Computed values

At the r2SCAN level, LiNaO4W in #146 shows a theoretical density of 4.206 g/cc, an average nearest-neighbour interatomic distance of 1.867 Å, an a of 15.02 Å, a c-axis length of 10.11 Å, an average nearest-neighbor distance around Li (CN = 4) of 1.958 Å and an average nearest-neighbor distance around Na (CN = 4) of 2.290 Å.
At the r2SCAN level, the (110) surface of half-Heusler PtScSn (11.2 Å thick) shows a surface energy σ of 1.3 J m-2.
At the HSE06 level, a phosphorus-for-carbon substitution (site 2 of 8) in C8Si5Ti3 in #156 (3.12% P doping) (remark: doubtful) shows a total spin magnetic moment of the cell of 0.500 μB and a maximum local spin moment of 0.072 μB.
According to BEEF-vdW, the (010) surface of SrMgAu in Pnma (4.5 Å film) has a work function Φ of 2.6 eV.
According to HSE06, the (010) surface of NbRh in #11 (11.4 Å thick) has a work function Φ of 4.5 eV.
At the BLYP level, A15 Mo3Si in Pm-3n shows a N(E) within ~0.4 eV of EF of 0.497 states/eV per atom.
According to WC, the (0001) surface of Ag3Sn in #194 (7.1 Å thick) has a calculated band gap of 0.0 eV. Experimentally, bulk Ag3Sn (Pmmn) has a band gap of 0 eV (a metal, no gap).
At the HSE06 level, Al5As4Bi in I-4 shows a hole effective mass mh* harmonically averaged over directions of 0.226 m0.